Computed values

Compound; Case; Method; Remark; Electron affinity [eV]
Zr3S5Te; sheet; PBE; doubtful; 5.1
WS2; ultrathin sheet; PBE; -; 3.9